r²SCAN predicts that Hf2C (space group R-3m) has a modulus of elasticity in shear of 55.1 GPa and an elastic modulus (E) of 146 GPa.

r²SCAN predicts that ScGa7N8 (space group Cm) has a K0 of 187 GPa.

derived from AMSET without the carriers' screening of phonons (r²SCAN's bands fitted to HSE06's, with spin-orbit coupling), and from the phonons' Boltzmann equation (r²SCAN+rVV10) predicts that Sc4C3 (space group I-43d) has a peak dimensionless figure of merit for electron carriers at 300 K with the calculated phonon thermal conductivity κph of 0.0422.

rev-vdW-DF2 gives Ge2Te3 (space group C2/m) a calculated Eg of 0.22 eV.

r²SCAN+rVV10 gives Sr4LaTe5 (space group I4/mmm) a ρλ product of 64.4 10⁻¹⁶ Ω m², a ρλ along the best axis of 45.3 10⁻¹⁶ Ω m², a resistivity scaling figure of merit ρ0 × λ (worst axis) of 409.3 10⁻¹⁶ Ω m² and a spin polarization P of the electric current (P < 0 for minority spin) of 0.00 %.

HSE06, without spin-orbit coupling predicts that orthorhombic perovskite ScAlO3 has a calculated band gap energy Eg of the photodiode material of 6.57 eV.

r²SCAN gives inverse spinel MgIn2O4 (space group Imma) a V/N of 12.5 Å³ per atom.

strained cells' stresses (r²SCAN) gives TiGe2O6 (space group C2/c) a P-wave modulus (AMSET input) of 168 GPa.

HSE06+D3 predicts that AgIn2SbTe2 (space group I-4m2) has a V/N of 32.7 Å³ per atom.

r²SCAN predicts that the (01-15) facet of Ba3ZnO4 (space group R-3c) (remark: perhaps lowered by a distortion) has a surface formation energy of 0.70 J/m2.

ensemble Monte Carlo (on r²SCAN's valleys corrected by HSE06) gives Cu3VSe4 (space group P-43m) a percentage fall in electron velocity from its maximum on doubling the field of 6 %, a peak drift velocity vp of electrons of 0.18 10⁷ cm/s, an E-field to attain 90% of max. electron velocity of 140 kV/cm, a μe along the field (Monte Carlo) of 23 cm² V⁻¹ s⁻¹, an ensemble-averaged electron energy at a field strength of 20 kV/cm of 0.046 eV and a transient electron drift velocity averaged over the initial 50 nm at 20 kV/cm of 0.04 10⁷ cm/s.

HSE06 gives In4AsP3 (space group Amm2) an E_f of -0.33 eV/atom.

r²SCAN predicts that ordered Mg0.5Cd0.25Zn0.25S (space group Pmn21) has a K0 of 64 GPa.

r²SCAN+rVV10 predicts that the (321) facet of Ag3Bi4O12 (space group Im-3) has a surface formation energy of 1.04 J/m2.

HSE06+D3 gives Bi2GeS4 (space group R-3m) an E_f of -0.33 eV/atom.

r²SCAN gives Ta2O5 (space group Pmmn) an E_f of -3.08 eV/atom. Experimentally, Ta2O5 (phase not stated) has a formation enthalpy of -489 kcal/mol (298 K).